| Crystal | Space group | Case | Method | Remark | Result |
|---|---|---|---|---|---|
| α-cristobalite SiO<sub>2</sub>(101) with single silanols (one OH per surface Si) at 4.9 per nm² | - | reaction O-Ru(C5H5)* + H2 → O-RuH* + CpH (co-reactant's ligand exchange; following O-H* + RuCp2 → O-Ru(C5H5)* + CpH; the grafted Ru is bonded to one O and one OH of the surface), periodic surface cell, 1.63 nm² | transition-state theory on ωB97M-V//r²SCAN+rVV10 | r2SCAN+rVV10 missed its lab check on barriers; a spin crossing wasn't calculated; the products lie above the transition state | log10 of the gas-surface reaction rate in s⁻¹ per free site at a reactant gas pressure of 1 Torr and 100 °C -14.0; log10 of the gas-surface reaction rate in s⁻¹ per free site at a reactant gas pressure of 1 Torr and 200 °C -10.4; log10 of the gas-surface reaction rate in s⁻¹ per free site at a reactant gas pressure of 1 Torr and 300 °C -8.0; log10 of the gas-surface reaction rate in s⁻¹ per free site at a reactant gas pressure of 1 Torr and 400 °C -6.3; log10 of the surface reaction rate constant in s⁻¹, starting from the adsorbed state, at 100 °C -8.8; log10 of the surface reaction rate constant in s⁻¹, starting from the adsorbed state, at 200 °C -4.3 |
| corundum (Al<sub>2</sub>O<sub>3</sub>) | - | native Al interstitial (Al<sub>i</sub>), charge +2, spin 1/2, about C3 symmetry, nucleus: O with 4 Al at 1.83 to 2.01 Å, 2.29 Å from the atom with the most spin, mean of 3 alike | r²SCAN on HSE06 geometries | this charge is never the stable one | electric quadrupole interaction constant eQV_zz/h of O-17 -1.32 MHz; atomic spin population (Voronoi partitioning) 0.118 electrons |
| the gas-phase ligand exchange MoO2Br2 + AlH3 → MoH(O)2Br + AlH2Br | - | - | PW6B95-D3(BJ)//ωB97X-D3(BJ) | not checked against measurements; the saddle lies below the separated products | enthalpy barrier at 298 K with respect to the free reactants on the singlet potential energy surface -75.9 kJ/mol |
| diamond cubic Si | Fd-3m | complex of an interstitial Mn atom and a substitutional B impurity (Mn<sub>i</sub>–B<sub>Si</sub>), charge +1, spin 5/2, about C3v symmetry, nucleus: B with 4 Si at 2.09 to 2.18 Å and 1 Mn at 2.21 Å, part of the defect, 2.21 Å from the atom with the most spin | HSE06 | in a test radical the isotropic part was over 25% off the all-electron value | ¹¹B isotropic HFCC -5.92 MHz; b(¹¹B) (A∥ = a + 2b) 0.88 MHz |
| Al<sub>0.67</sub>Sc<sub>0.33</sub>N (wurtzite), B content 16.7% of cation sites | - | (0001) film, ε<sub>xx</sub> = ε<sub>yy</sub> = +1%, single SQS cell (Al<sub>24</sub>Sc<sub>16</sub>B<sub>8</sub>N<sub>48</sub>), single ferroelectric domain | PBEsol | not checked against measurements | piezoelectric stress coefficient e<sub>33</sub> 2.92 C/m2; piezoelectric stress coefficient e<sub>31</sub> -0.52 C/m2; piezoelectric stress coefficient e<sub>15</sub> -0.23 C/m2; e31,f piezoelectric coefficient of a substrate-clamped film -2.60 C/m2 |
| bare tungsten(110) | - | Mo(CO)6 adsorbed on a full inhibitor layer of octylphosphonic acid (bound by OctPO3H2 → PC8H18O3* + ½ H2; 5.4 per nm²), less one molecule per cell,, simulation cell cross-section 1.48 nm² | rev-vdW-DF2//r²SCAN+rVV10 | not checked against measurements; includes a rearrangement of the surface; the reference layer relaxed to a lower form | energy change on adsorption of the intact molecule (negative if bound) -0.42 eV |
| clean GaAs (110) | - | reaction Al(CH3)3(g) → Al(CH3)2* + CH3* (dissociative adsorption; Al(CH3)2 goes to the As atom and CH3 to the Ga atom) at two bonded surface atoms (bare Ga and bare As), periodic surface cell, 1.35 nm² | r²SCAN+rVV10 | - | difference in zero-point energy between the transition state and the adsorbed state -0.01 eV; ΔZPE of the transition state relative to the separated reactants 0.06 eV; ΔE<sub>ZPE</sub> of adsorption, prior to reaction 0.08 eV; ZPE(product) − ZPE(separated reactants) 0.07 eV |
| H_i in low-density a-InGaZnO<sub>4</sub> (ρ = 4.75 g/cm³) | - | - | r2SCAN | a learned potential made the glass; not checked against measurements; the RPA puts such levels lower in energy | SD over sites of the (+1/-1) CTL (hydridic H only at q = -1) 0.18 eV |